formula & system & method & remark & Fermi-contact hyperfine coupling a for silicon-29 [MHz] & ²⁹Si anisotropic hyperfine parameter b (with A∥ = a + 2b) [MHz] \\
\hline
silicon & carbon-fluorine pair (C_{i}–F_{i}), charge 0, spin 1/2, about Cs symmetry, nucleus: Si with 1 C at 1.87 Å and 3 Si at 2.32 to 2.47 Å, 1.87 Å from the atom with the most spin & HSE & sensitive to the k-mesh; the isotropic part lacks core polarization & 30.3 & 0.54 \\